DFT results

Cu5Pt3Ni6 (Cm, monoclinic) | DFT (PBEsol) | density ρ: 12.57 g/cm³ | mean nearest-neighbour distance: 2.469 Å | cell length a: 24.82 Å | cell length b: 2.618 Å | c: 5.133 Å | angle β between the conventional lattice vectors a and c: 95.91 degrees